* fluorinated wurtzite ZnO(10-10) (F coverage 11.9 nm⁻²), surface Zn atom (bonded to 2 F and O, and to F of the adsorbate; 1.2 Å below the adsorbate-free surface's top heavy atom; one of 2 alike) beside reacted ClF3 (split into ClF2 (on O and Zn) and F (on Zn)), at a coverage of 0.75/nm²: PBEsol ΔSCF on r2SCAN+rVV10 geometries (remark: its lab check passed, but had no case like this; the surface is metastable, as it has a lower form; its calibration, in a metal, may not carry over; other products may be lower) Zn 2p3/2 BE (vs. E_vac of the adsorbate-free surface, one-point calibration to experiment) 1028.35 eV